Q: What does TASK give for near-interface V_O, a-Al₂O₃ on bixbyite In₂O₃(001) (0.0 Å into the amorphous Al2O3 from interface 2, at a site bonded to 2 Al + 2 In) (remark: one site in one model; a metastable level in HSE06; a nearby site is lower; a lower state of another sort isn't counted; includes a wider rearrangement of the stack; not converged with the cell's size; a lower structure may be missing; the same calculation in HSE06 missed its lab check)?
A: The +2/+1 ionization level above the VBM of bixbyite In₂O₃ is 2.35 eV.